B3LYP-D4/C-PCM with 12 explicit outer waters run on neutral complex [Rh(OH)3(H2O)3] in water, octahedral, singlet finished: average Rh–O distance to the hydroxo ligands = 2.014 angstrom, mean rhodium–oxygen distance for inner-sphere water ligands = 2.108 angstrom, mean H-bond count with outer waters (solute as donor) = 7.7, mean H-bond count with outer waters (solute as acceptor) = 7